Calculated properties

With HSE06, we obtain for P on Si's site next to Sc on Si's site in 4H-SiC (space group P63mc) (4H polytype, charge +1, spin 1/2, on the quasi-cubic site of Si and the quasi-cubic site of Si, about C1 symmetry, nucleus: C with 3 Si at 1.86 to 1.88 Å and 1 Sc at 2.15 Å, with the most spin) a carbon-13 contact hyperfine coupling of 55.7 MHz, a ¹³C anisotropic hyperfine parameter b (A∥ = a + 2b) of 50.9 MHz, a Voronoi spin population of the atom of 0.532 electrons, a site-projected net spin of s character (PAW sphere) of 0.017 electrons and a p-orbital spin population in the atom's PAW sphere of 0.288 electrons.
With HSE06, we obtain for the point defect Ag_C in cubic C (space group Fd-3m, No. 227) (charge +1, spin 1, about C3v symmetry, nucleus: C with 3 C at 1.48 to 1.51 Å and 1 Ag at 1.89 Å, with the most spin, mean of 3 alike) a carbon-13 contact hyperfine coupling of 28.2 MHz, a ¹³C anisotropic hyperfine parameter b (A∥ = a + 2b) of 24.7 MHz, a Voronoi spin population of the atom of 0.400 electrons, a site-projected net spin of s character (PAW sphere) of 0.017 electrons and a p-orbital spin population in the atom's PAW sphere of 0.267 electrons.